FeRuCo2Ni2 in Pc, 2 + 2 superlattice by MACE-MPA-0 (machine-learned potential) => shear modulus (Hill average) 91.97 GPa, Young's modulus (Hill average) 237.2 GPa
3R-MoSSe in R3m by PET-OMat-S+D3(BJ) (machine-learned potential) => shear modulus (Hill average) 35.83 GPa, Young's modulus (Hill average) 89.60 GPa, elastic constant C11 195.0 GPa, elastic constant C12 50.46 GPa, elastic constant C13 17.95 GPa, elastic constant C33 64.20 GPa
Ca2Mg2As2IBr in Pmm2, 1 + 1 superlattice by PET-OMat-S (machine-learned potential) => shear modulus (Hill average) 5.99 GPa, Young's modulus (Hill average) 16.55 GPa
Fe4Sb2TeSe in P-6m2, 1 + 1 superlattice by MACE-MPA-0 (machine-learned potential) => shear modulus (Hill average) 40.44 GPa, Young's modulus (Hill average) 102.3 GPa, elastic constant C11 113.4 GPa, elastic constant C12 40.80 GPa, elastic constant C13 53.76 GPa, elastic constant C33 137.5 GPa